First-principles data

With DFT-r2SCAN, we obtain for Zn2MgO3 in Immm a B0 of 183 GPa. Calculations on SrSb2Te4 in R-3m with r2SCAN+rVV10 yield a B0 of 32 GPa. With DFT-r2SCAN, we obtain for the (001) face of RuVB4 in Pmmn a surface energy per unit area of 2.9 J m⁻². With r2SCAN with the coupling to phonons, we obtain for BeCu in P213 (spin-orbit: if heavy) a γ (r2SCAN, with SOC correction if any) of 2.36 mJ/(mol K²). With DFT-r2SCAN, we obtain for aluminium arsenite (AlAsO3) in R-3 a ρ_calc of 3.81 g/cm3, a decomposition energy (negative if stable) of -2 meV atom⁻¹ and a cohesive energy Ec of 5.29 eV/atom. Calculations on the (21-31) face of Zn2Mg3Ba in P6/mmm with DFT-r2SCAN (remark: perhaps lowered by a distortion) yield a surface energy per unit area of 0.7 J m⁻². With anisotropic Eliashberg theory in r2SCAN, we obtain for BaCaAg4 in P6/mmm (spin-orbit: if heavy) an anisotropic Migdal–Eliashberg critical temperature Tc (r²SCAN, SOC-corrected where applicable) of 0.0 K. Calculations on the (101) face of beta1-ZnNi (non-spin-polarized) with DFT-r2SCAN yield a surface energy per unit area of 1.7 J m⁻². Calculations on La4YbSi3O13 in P63 (temperature: 300) with Boltzmann equation in the hybrid HSE06 yield a HSE06-BTE ⟨κl⟩ at 300 K of 1.43 W/m·K, a smallest principal value of the HSE06 BTE lattice thermal conductivity tensor at 300 K of 1.30 W/m·K, a κph anisotropy ratio (max/min, 300 K, HSE06-BTE) of 1.30, a mean relative phonon linewidth at 300 K (HSE06) of 3.8 % and a proportion of lattice thermal conductivity due to interband phonon tunnelling at 300 K (Boltzmann transport, HSE06) of 35.06 %. Calculations on V4SrO9 in P4/n with r2SCAN+U (remark: the magnetic order is undecided) yield a maximum atomic magnetic moment μ_max of 0.70 μB, a magnetisation μ0M of 0.00 T and a min(E_non-FM) − EFM of -3 meV per magnetic atom. Calculations on Ni4Si in I4/m with anisotropic Eliashberg theory in r2SCAN yield an anisotropic Migdal–Eliashberg critical temperature Tc (r²SCAN, SOC-corrected where applicable) of 0.0 K. Calculations on the (105) surface of BaPt2Be2 in I4/mmm with DFT-r2SCAN yield a surface energy per unit area of 1.0 J m⁻². With DFT-r2SCAN, we obtain for MgHf2N3 in C2/m a transparency bandwidth above the lowest plasmon energy of 0.00 eV, a bandwidth of hyperbolic dispersion of 0.00 eV, a chroma C* of 28, a CIE L* of 41, an a* (redness/greenness) of 28 and a b* value of 2. Calculations on CsCl-type ammonium chloride in P-43m with rev-vdW-DF2 yield a ΔHf of -0.6 eV/atom. As measured, NH4Cl (β) has a formation enthalpy of -315.39 kJ/mol (298 K). With DFT-r2SCAN, we obtain for FePd3 in R-3m a ρ_calc of 10.82 g/cm3, a decomposition energy (negative if stable) of 4 meV atom⁻¹, a cohesive energy Ec of 4.40 eV/atom and a DOS at the Fermi level of 0.46 per eV per atom. With HSEsol, we obtain for Ti2Cr2O7 in P-1 a magnetization M of 0.0 μ_B/atom.